Relaxed structures from a DFT study of these cases:
- tetrakis(dimethylamido)hafnium adsorbed on a full inhibitor layer of 3-hexyne (bound by hexyne + H* → C6H11*; 2.8 per nm²) on wurtzite CoO(0001) with 5.7 bridging OH per nm² (a model of cobalt's native oxide)
- the reaction O-[C6H11]* + Hf(NMe2)4 → O-Hf(NMe2)3* + [C6H11]NMe2* (Hf(NMe2)4 = tetrakis(dimethylamido)hafnium) at a full inhibitor layer of 3-hexyne (bound by hexyne + H* → C6H11*; 2.8 per nm²) on wurtzite CoO(0001) with 5.7 bridging OH per nm² (a model of cobalt's native oxide)
- the reaction O-H* + Hf(NMe2)4 → O-Hf(NMe2)3* + HNMe2 (Hf(NMe2)4 = tetrakis(dimethylamido)hafnium) at a full inhibitor layer of 3-hexyne (bound by hexyne + H* → C6H11*; 2.8 per nm²) on wurtzite CoO(0001) with 5.7 bridging OH per nm² (a model of cobalt's native oxide)
- tetrakis(dimethylamido)hafnium adsorbed on a full inhibitor layer of 3-hexyne (bound by hexyne + H* → C6H11*; 2.8 per nm²), less one molecule per cell, on wurtzite CoO(0001) with 5.7 bridging OH per nm² (a model of cobalt's native oxide)
- the reaction O-H* + Hf(NMe2)4 → O-Hf(NMe2)3* + HNMe2 (Hf(NMe2)4 = tetrakis(dimethylamido)hafnium) at a full inhibitor layer of 3-hexyne (bound by hexyne + H* → C6H11*; 2.8 per nm²), less one molecule per cell, on wurtzite CoO(0001) with 5.7 bridging OH per nm² (a model of cobalt's native oxide)
- the reaction O-[C6H11]* + Hf(NMe2)4 → O-Hf(NMe2)3* + [C6H11]NMe2* (Hf(NMe2)4 = tetrakis(dimethylamido)hafnium) at a full inhibitor layer of 3-hexyne (bound by hexyne + H* → C6H11*; 2.8 per nm²), less one molecule per cell, on wurtzite CoO(0001) with 5.7 bridging OH per nm² (a model of cobalt's native oxide)

They can include metastable forms and reference structures, such as a clean host or a free molecule. Learned potentials proposed many of the starting structures, and made any amorphous part.

A slab (C18Co48H46O56), relaxed in r2SCAN+rVV10 with the first 40 atoms held:
168
Lattice="12.7368 0 0 -6.3684 11.0304 0 0 0 27.5" pbc="T T F"
H 1.754 0.906 6
H 8.122 0.905 6.001
H 0.161 3.662 6
H 6.529 3.664 6.001
H -1.429 6.42 6.001
H 4.937 6.42 6
H -3.023 9.176 6.001
H 3.343 9.177 6.001
O 1.616 0.841 6.953
O 7.983 0.842 6.953
O 4.662 0.851 7.036
O 11.029 0.853 7.035
O 0.023 3.599 6.952
O 3.07 3.609 7.035
O 6.391 3.6 6.953
O 9.437 3.61 7.036
O -1.568 6.356 6.953
O 1.477 6.366 7.035
O 4.799 6.357 6.953
O 7.845 6.368 7.035
O -3.161 9.113 6.953
O -0.115 9.124 7.035
O 3.206 9.114 6.953
O 6.253 9.125 7.036
Co -0.131 1.685 7.573
Co 6.237 1.686 7.574
Co -1.722 4.443 7.574
Co 4.645 4.444 7.574
Co -3.314 7.199 7.574
Co 3.053 7.201 7.574
Co -4.906 9.958 7.574
Co 1.461 9.959 7.574
Co 3.227 1.888 7.74
Co 9.595 1.89 7.74
Co 1.635 4.645 7.739
Co 8.002 4.647 7.74
Co 0.044 7.403 7.741
Co 6.411 7.405 7.739
Co -1.549 10.16 7.74
Co 4.818 10.162 7.739
O -0.063 1.849 9.515
O 6.333 1.818 9.533
O 4.753 4.541 9.515
O -1.637 4.604 9.512
O 3.149 7.342 9.526
O -3.241 7.352 9.515
O -4.814 10.128 9.504
O 1.554 10.054 9.517
O 3.226 1.845 9.699
O 9.535 1.876 9.697
O 1.631 4.62 9.697
O 7.955 4.632 9.711
O 0.034 7.353 9.7
O 6.366 7.393 9.692
O -1.547 10.136 9.697
O 4.771 10.163 9.704
Co 1.555 0.948 10.115
Co 7.92 0.866 10.137
Co -0.025 3.701 10.13
Co 4.74 6.39 10.11
Co -1.629 6.451 10.141
Co -3.204 9.21 10.105
Co 6.337 3.646 10.204
Co 3.15 9.175 10.186
Co 6.372 9.246 10.337
Co 4.797 0.932 10.428
Co 11.127 0.98 10.38
Co 3.202 3.685 10.402
Co 9.556 3.721 10.364
Co 1.614 6.449 10.423
Co 7.95 6.482 10.379
Co 0.012 9.188 10.411
O 7.986 0.66 12.045
O 1.524 0.886 12.033
O -0.036 3.647 12.048
O 4.814 6.203 12.017
O -3.223 9.16 12.018
O 6.396 3.548 12.147
O -1.672 6.399 12.06
O 3.228 9.099 12.122
O 6.362 9.261 12.32
O 4.794 0.915 12.414
O 11.072 1.027 12.381
O 3.176 3.656 12.36
O 9.553 3.728 12.353
O 1.636 6.442 12.398
O 7.888 6.517 12.378
O -0.024 9.147 12.373
Co -4.718 10.141 12.718
Co 6.514 1.714 12.838
Co 0.036 1.882 12.769
Co -1.533 4.632 12.767
Co 3.348 7.259 12.799
Co -3.165 7.404 12.773
Co 6.192 7.375 12.833
Co 9.354 1.842 12.878
Co 4.865 4.493 12.87
Co 7.87 4.614 12.872
Co 1.665 9.968 12.887
Co 4.695 10.157 12.859
Co 3.051 1.772 12.995
Co 1.488 4.532 13.039
Co -0.13 7.275 13.044
Co -1.71 10.035 13.03
O 1.426 2.616 14.094
O -0.17 5.408 14.093
O -1.828 8.163 14.104
O -3.404 10.842 14.13
O 7.907 1.995 14.211
O 4.755 7.584 14.166
H 4.715 8.424 14.649
H 2.492 8.551 14.58
H 7.839 2.83 14.704
H 5.399 3.313 14.786
O 7.537 4.663 14.814
O 4.344 10.323 14.805
H -5.661 10.838 14.941
H 1.34 2.542 15.048
H 3.067 4.395 14.968
C 5.205 4.371 15.024
H -0.31 5.398 15.043
H -2 8.244 15.048
C 2.112 9.51 14.957
H -0.037 9.402 15.173
C 6.398 5.052 15.315
C 3.151 10.386 15.311
H 6.954 7.062 15.544
C -3.62 10.857 15.471
C 3.869 4.614 15.689
H 0.971 7.182 15.8
C 0.862 9.346 15.796
H 4.76 0.13 15.893
H 3.755 5.667 15.934
C -5.073 10.69 15.855
H -5.261 9.649 16.148
H 10.032 1.223 16.154
C 6.609 6.26 16.21
C -2.596 11.008 16.33
C 9.352 0.399 16.385
H 8.341 0.802 16.38
C 0.856 8 16.521
H 0.77 10.16 16.516
H 3.671 2.669 16.621
H 4.731 7.284 16.637
H -0.335 0.682 16.823
H 1.177 1.605 16.833
H 7.5 5.979 16.782
C 0.748 0.603 16.927
C 3.631 3.724 16.908
H -0.076 7.836 17.069
C 5.554 6.805 17.163
H 1.688 7.926 17.227
H 2.652 3.917 17.359
H 4.394 3.885 17.673
H 4.318 10.367 17.738
H 5.149 6.031 17.817
H 6.02 7.558 17.804
C 3.327 10.825 17.751
C -2.676 11.013 17.831
H 0.967 0.265 17.939
H 2.607 10.055 18.033
H 5.77 0.504 18.157
H 3.299 0.939 18.201
H -0.911 9.8 18.203
H -3.38 10.249 18.179
H 9.686 0.564 18.526
C -1.316 10.775 18.48
H -1.382 10.818 19.568

A slab (C26Co48H70HfN4O56), relaxed in r2SCAN+rVV10 with the first 40 atoms held:
205
Lattice="12.7368 0 0 -6.3684 11.0304 0 0 0 30" pbc="T T F"
H 1.754 0.906 6
H 8.122 0.905 6.001
H 0.161 3.662 6
H 6.529 3.664 6.001
H -1.429 6.42 6.001
H 4.937 6.42 6
H -3.023 9.176 6.001
H 3.343 9.177 6.001
O 1.616 0.841 6.953
O 7.983 0.842 6.953
O 4.662 0.851 7.036
O 11.029 0.853 7.035
O 0.023 3.599 6.952
O 3.07 3.609 7.035
O 6.391 3.6 6.953
O 9.437 3.61 7.036
O -1.568 6.356 6.953
O 1.477 6.366 7.035
O 4.799 6.357 6.953
O 7.845 6.368 7.035
O -3.161 9.113 6.953
O -0.115 9.124 7.035
O 3.206 9.114 6.953
O 6.253 9.125 7.036
Co -0.131 1.685 7.573
Co 6.237 1.686 7.574
Co -1.722 4.443 7.574
Co 4.645 4.444 7.575
Co -3.314 7.199 7.574
Co 3.053 7.201 7.575
Co -4.906 9.958 7.574
Co 1.461 9.959 7.574
Co 3.227 1.888 7.74
Co 9.595 1.89 7.74
Co 1.635 4.645 7.739
Co 8.002 4.647 7.74
Co 0.044 7.403 7.741
Co 6.411 7.405 7.74
Co -1.549 10.16 7.74
Co 4.818 10.162 7.739
O -0.081 1.833 9.511
O 4.786 4.538 9.524
O -1.661 4.602 9.498
O 3.15 7.346 9.528
O -3.275 7.36 9.519
O -4.827 10.098 9.508
O 1.552 10.068 9.522
O 6.326 1.854 9.559
O 3.226 1.807 9.685
O 9.526 1.859 9.697
O 1.595 4.639 9.676
O 7.94 4.631 9.716
O 0.04 7.371 9.691
O 6.376 7.385 9.699
O -1.564 10.145 9.699
O 4.769 10.145 9.707
Co 1.541 0.925 10.079
Co -0.05 3.693 10.098
Co 4.743 6.402 10.098
Co -1.636 6.463 10.065
Co -3.211 9.208 10.14
Co 7.904 0.874 10.163
Co 3.141 9.18 10.202
Co 3.173 3.671 10.279
Co 6.362 3.657 10.3
Co 11.115 0.959 10.387
Co 9.539 3.713 10.363
Co 1.609 6.462 10.423
Co 7.944 6.463 10.425
Co 0 9.205 10.409
Co 6.363 9.23 10.367
Co 4.8 0.931 10.453
O 1.511 0.867 11.99
O -0.066 3.618 12.002
O 4.83 6.206 12.017
O -1.67 6.402 11.967
O 7.936 0.666 12.078
O 3.205 9.094 12.142
O -3.214 9.193 12.061
O 3.091 3.632 12.225
O 6.485 3.657 12.299
O 9.554 3.689 12.324
O 4.817 0.946 12.447
O 11.062 0.973 12.391
O 1.641 6.441 12.39
O 7.903 6.495 12.429
O -0.063 9.168 12.362
O 6.349 9.235 12.357
Co 4.784 4.411 12.593
Co 0.022 1.852 12.719
Co -1.556 4.644 12.697
Co -3.133 7.388 12.732
Co -4.736 10.149 12.734
Co 3.351 7.252 12.798
Co 3.034 1.768 12.939
Co 6.527 1.779 12.902
Co 9.354 1.816 12.875
Co 6.221 7.345 12.876
Co 1.622 9.96 12.902
Co 4.676 10.118 12.922
Co 1.421 4.527 12.996
Co -0.154 7.276 13.007
Co -1.723 10.057 13.092
Co 8.024 4.644 13.185
O 1.437 2.643 13.998
O -0.219 5.44 14.031
O -1.787 8.102 14.079
O -3.468 10.949 14.149
O 4.766 7.526 14.204
O 7.949 2.035 14.26
H 4.147 3.832 14.397
H 2.442 8.449 14.489
H 8.016 2.907 14.708
H -0.831 3.136 14.654
H 4.713 8.339 14.73
H -0.594 5.341 14.92
C 2.041 9.363 14.946
O 4.247 10.279 14.861
H 1.346 2.617 14.954
H 10.229 2.711 15.045
H 4.485 5.507 14.977
H -1.955 7.785 14.978
H 0.621 0.665 15.06
O 8.429 4.639 15.052
H 7.963 7.198 15.153
H -0.094 9.108 15.186
C 4.253 4.484 15.292
H 2.122 4.909 15.349
H -3.768 8.655 15.284
H -5.551 9.994 15.255
C 3.058 10.229 15.376
C 2.595 0.085 15.471
C -1.538 2.956 15.484
H 1.061 6.928 15.65
C -5.254 10.952 15.703
C 0.816 9.072 15.793
H 4.562 0.491 15.89
C -4.256 7.856 15.855
H -1.169 2.059 16.006
C 2.893 4.463 15.983
H 6.024 6.573 15.989
H 5.459 2.842 16.112
C 5.338 3.918 16.136
H 2.606 3.441 16.23
C 3.576 0.378 16.346
H 9.841 0.98 16.441
N -1.643 4.087 16.375
C 0.918 7.685 16.426
C 9.192 0.113 16.548
H 8.165 0.468 16.52
H 7.552 2.441 16.51
H 0.432 4.519 16.484
H 7.724 8.336 16.493
N -3.298 7.103 16.646
H 0.68 9.83 16.567
Hf 9.296 5.053 16.762
C 6.108 4.673 16.918
H 2.924 5.025 16.917
H -1.986 8.746 16.936
C 6.032 6.172 17.004
H 0.017 7.42 16.979
H 5.803 11.015 17.006
C 0.521 0.017 17.097
C -0.415 4.258 17.129
H 3.949 6.779 17.142
H 1.772 7.622 17.106
H 6.96 6.526 17.464
C -2.545 7.992 17.51
H 0.787 0.948 17.601
C 7.391 2.685 17.557
H -0.133 3.335 17.661
N 7.172 4.124 17.713
H -5.541 10.216 17.734
C 3.541 0.459 17.848
C 4.847 6.78 17.759
H 6.538 2.1 17.929
H -0.53 5.048 17.873
H 4.11 10.018 17.896
C 3.104 10.437 17.878
H 5.064 7.821 18.007
H 8.273 2.413 18.14
H 4.127 2.551 18.077
H -1.846 7.427 18.127
H 2.401 9.623 18.057
H 4.486 0.037 18.214
H 2.399 2.278 18.215
H -3.209 8.554 18.185
H -3.603 10.84 18.251
C 3.377 1.855 18.455
H 9.391 0.111 18.709
H 10.603 2.97 18.739
H 4.625 6.25 18.688
N 9.809 4.913 18.856
C 6.906 4.39 19.144
H 6.861 5.458 19.337
H 5.952 3.93 19.426
H 3.465 1.814 19.544
C 10.384 3.745 19.479
H -3.754 6.748 19.478
H 7.712 3.967 19.735
C -3.192 5.9 19.876
H -1.41 3.969 20.009
H 9.714 3.299 20.241
H -2.261 6.302 20.316
H 8.965 5.493 20.725
